- In₄Au₃SnBi (space group P3m1, no. 156): r2SCAN+SOC density of states within about 0.4 eV of the Fermi level 0.339 states/eV per atom
- Ba₂CuTeO₆ (space group C2/m, no. 12), neutral tellurium vacancy defect (VTe) (site 1 of 2), simulation box of 40 atoms: r2SCAN+D3(BJ)-ATM net spin moment of the cell 2 μB, largest spin moment on one atom 0.659 μB
- Bi₂Sb₄STe₈ (space group Cm, no. 8), atomically thin sheet, 1L: HSE06+D3 mean distance to the nearest neighbour 2.968 Å, height between the outermost atoms 7.404 Å, lattice constant a 4.233 Å, lattice constant b 11.22 Å
- L12 Ni₃Ge, molybdenum atom occupying a germanium lattice site (MoGe), 25% Mo doping: r2SCAN+rVV10 density of states within about 0.4 eV of the Fermi level 0.667 states/eV per atom